First-principles data

BiMnSe3 (bismuth manganese selenide) (P2_1/m), (010) slab, film 3.6 angstroms in thickness; DFT (r2SCAN); electron affinity: 5.04 eV
Mg3V2O8 (magnesium vanadium oxide) (R-3m), (0001) slab, film 13.7 angstroms in thickness; DFT (LDA); electron affinity: 5.63 eV
Ag2GeS2Te (Imm2), (010) slab, film 17.8 angstroms in thickness; hybrid DFT (HSE06); electron affinity: 4.47 eV
α-TeO2 (P4_12_12), (100) slab, film 12.1 angstroms in thickness; HSE03; electron affinity: 2.45 eV
CsYbI3 (Pnma), (001) surface, 8.3 Å film; hybrid DFT (HSE06) (remark: 4f levels left out); electron affinity: 2.16 eV
NaLi4NBr2 (R-3m), (11-20) slab, film 7.6 angstroms in thickness; DFT (LDA); electron affinity: 2.58 eV
Cs2PdH2 (cesium palladium hydride) (Pnnm), (001) slab, film 8.1 angstroms in thickness; DFT (LDA); electron affinity: 1.71 eV
Ca2PbSnO6 (calcium lead tin oxide), (010) slab, about 12 Å thick, orientation given in the ordered crystal's axes, with sulfur in place of the outermost oxygen; vdW-DF2; electron affinity: 5.85 eV
GeSSe (Pmm2), 2D sheet, 2-layer slab; DFT (LDA) (remark: doubtful: the smearing may have much effect on the result); electron affinity: 4.41 eV
antifluorite Li2S (Fm-3m), (110) surface, 16.0 Å film; DFT (PBEsol); electron affinity: 2.01 eV
ScSe2 (scandium selenide), neutral missing Se atom (4-fold site) in a sheet, 36-atom host supercell; r2SCAN+D3(BJ); electron affinity: 4.37 eV
Sn5HgSe6 (C2/m), (010) surface, 12.5 Å film; DFT (LDA); electron affinity: 4.17 eV
ZrSnSe4 (zirconium tin selenide) (Cmc2_1), 2D sheet, 2-layer slab; HSE12s; electron affinity: 4.07 eV
In2Te3 (indium telluride) (R-3c), (0001) slab, film 6.7 angstroms in thickness; hybrid DFT (HSE06); electron affinity: 4.81 eV
Rb2CaCl2I2 (I4/mmm), (100) slab, film 13.3 angstroms in thickness; DFT (r2SCAN); electron affinity: 1.22 eV
SrZn2F6 (P-31m), (11-20) surface, 5.3 Å film; r2SCAN+D3(BJ)-ATM; electron affinity: 2.85 eV
LaBiO3 (lanthanum bismuth oxide) (P2_1/c), (010) slab, film 12.7 angstroms in thickness; DFT (PBEsol) (remark: doubtful: the cells may differ in a second way, such as a distortion that only some of them made, so their differences needn't come from the stated change); electron affinity: 2.43 eV
RaZnPF (P4/nmm), (100) slab, film 8.3 angstroms in thickness; DFT (r2SCAN); electron affinity: 2.27 eV
Tl2Pb2Se3 (thallium lead selenide) (C2/m), (110) slab, film 8.2 angstroms in thickness; GAM; electron affinity: 3.19 eV
CsBr (cesium bromide) (P6_3/mmc), (10-10) slab, film 12.9 angstroms in thickness; rMS-RPBEl; electron affinity: 0.54 eV
RbNaMgO2 (rubidium sodium magnesium oxide) (C2/c), (001) slab, film 9.3 angstroms in thickness; DFT (r2SCAN); electron affinity: 1.45 eV
Ti3AgS6 (titanium silver sulfide) (R-3), (11-20) slab, film 5.8 angstroms in thickness; hybrid DFT (HSE06) (remark: doubtful); electron affinity: 4.85 eV
Cd2ZnS2Te (Cm), (010) slab, film 6.2 angstroms in thickness; HISS+SOC; electron affinity: 3.40 eV
Cd2OS (Cm), (010) slab, film 7.7 angstroms in thickness; DFT (PBEsol); electron affinity: 4.74 eV